gas-phase dissociation Ru(CO)(CNMe) → Ru(CNMe) + CO, CNMe: methyl isocyanide by B2GP-PLYP-D3(BJ)//ωB97X-D3(BJ) (remark: not checked against measurements; a ground state's spin is unsure) → bond dissociation energy at 0 K 2.34 eV
clean ruthenium (0001) surface, reaction Hf(OtBu)4 → C16H35HfO4* + H* (by C-H scission; Hf(OtBu)4 = tetrakis(tert-butoxo)hafnium) at a full inhibitor layer of pyridine (bound by pyridine → pyridine*; 2.5 per nm²), 1.57 nm² supercell, gas pressure 10 Pa by transition-state theory on rev-vdW-DF2//r²SCAN+rVV10 (remark: not checked against measurements; assumes that the H is carried off; the inhibitors move aside, over an unknown barrier; with estimated vibrations) → log10 of the net rate per site in s⁻¹, ignoring competing reactions (150 °C) -15.5, log10 of the net rate per site in s⁻¹, ignoring competing reactions (250 °C) -13.6, log10 of the net rate per site in s⁻¹, ignoring competing reactions (350 °C) -12.3